DFT results

GGA-PBEsol gives Na2O2Sr (P-3m1, trigonal) an enthalpy of formation of -1.84 eV per atom.
r²SCAN gives CaBiSbO4 (C2/m) a lattice parameter along the a axis of 11.15 angstrom, a lattice parameter b of 3.539 angstrom, a lattice parameter c of 13.07 angstrom, a ρ of 6.142 g/cm^3, a ⟨d_NN⟩ of 2.131 angstrom and a conventional-cell β of 114.3 deg.